Computed values

compound, space group, method, ΔH_f [eV/atom]
NiPo, P63/mmc, r2SCAN, 0.04
MnVOF4, "Cc, monoclinic", PBE, -2.53